PBEsol predicts that K₂AsPH₂ in P1, no. 1 has a mean nearest-neighbor distance dNN(As) of 1.569 Å.